Calculated properties

- orthorhombic tin zinc oxide Sn3ZnO4 (space group Pmm2), +2% (001) biaxial strain: PBE+D3 E_strained − E_unstrained 6.341 meV/atom, mean in-plane stress (negative in compression) 2.732 GPa
- rhombohedral ordered AlAs0.8Sb0.2 (space group R3m), +0.8% [0001] uniaxial strain: PET-OMat-S (machine-learned potential) E_strained − E_unstrained 0.592 meV/atom, stress along the uniaxial loading direction (positive for tension) 0.938 GPa
- tetragonal indium gallium phosphide InGa2P3 (space group I-4m2), under +4.5% shear between [100] and [001]: MACE-MPA-0 (machine-learned potential) E_strained − E_unstrained 6.702 meV/atom, τ_shear 2.095 GPa
- orthorhombic platinum nickel silicide PtNiSi2 (space group Pmc21), +1% (010) biaxial strain: PET-OMat-S (machine-learned potential) E_strained − E_unstrained 2.254 meV/atom, mean in-plane stress (negative in compression) 2.519 GPa
- tetragonal WO3 (space group P4/ncc), +1.5% biaxial strain in the (100) plane: DFT (PBE) E_strained − E_unstrained 2.495 meV/atom, mean in-plane stress (negative in compression) 2.405 GPa
- trigonal TiSiC2 (space group P3m1), -1% (0001) biaxial strain: PET-OMat-S (machine-learned potential) E_strained − E_unstrained 2.343 meV/atom, mean in-plane stress (negative in compression) -3.256 GPa
- cubic MgLiSn intermetallic (space group F-43m), +3% [111] uniaxial strain: PET-OMAD-S (machine-learned potential) E_strained − E_unstrained 1.667 meV/atom, stress along the uniaxial loading direction (positive for tension) 0.813 GPa
- trigonal HgZn3S2Te2 (space group P3m1), -3% (0001) biaxial strain: DFT (PBEsol) E_strained − E_unstrained 16.12 meV/atom, mean in-plane stress (negative in compression) -3.444 GPa
- MnPTe3, 2D form, isotropic in-plane strain of +1.5%: SevenNet-0 (machine-learned potential) E_strained − E_unstrained 2.070 meV/atom, average in-plane stress σ2D (+ tensile, − compressive) 0.561 N/m
- Cd2Sb2Te5 (space group P-3m1), +1.5% uniaxial strain along [11-20]: PET-OMat-S+D3(BJ) (machine-learned potential) E_strained − E_unstrained 0.970 meV/atom, stress along the uniaxial loading direction (positive for tension) 0.694 GPa
- AlCu (space group R-3m), -2% biaxial strain in the (0001) plane: MACE-MPA-0 (machine-learned potential) E_strained − E_unstrained 7.088 meV/atom, mean in-plane stress (negative in compression) -4.365 GPa
- rhombohedral Ti2CN (space group R-3m), under +2.25% shear between [0001] and [11-20]: GFN1-xTB (tight binding) E_strained − E_unstrained 1.755 meV/atom, τ_shear 2.619 GPa
- rhombohedral magnesium zinc indium oxide MgZn2In2O6 (space group R3m), ε_biax = +2.4% in the (0001) plane, all other strains zero: MACE-MPA-0+D3(BJ) (machine-learned potential) E_strained − E_unstrained 14.83 meV/atom, mean in-plane stress (negative in compression) 7.143 GPa
- trigonal indium aluminum arsenide InAl2As3 (space group P3m1), -1% (0001) biaxial strain: GFN1-xTB (tight binding) E_strained − E_unstrained 1.497 meV/atom, mean in-plane stress (negative in compression) -1.041 GPa
- ScAuSi (space group P-6m2), -1.5% biaxial strain in the (0001) plane, other dimensions held: DFT (PBEsol) E_strained − E_unstrained 9.598 meV/atom, mean in-plane stress (negative in compression) -6.076 GPa
- rhombohedral Mg2TiSiO6 (space group R3), -3% strain along the [1-100] axis, no transverse cell relaxation: rigid-ion Morse (force field) E_strained − E_unstrained 10.46 meV/atom, stress along the uniaxial loading direction (positive for tension) -11.70 GPa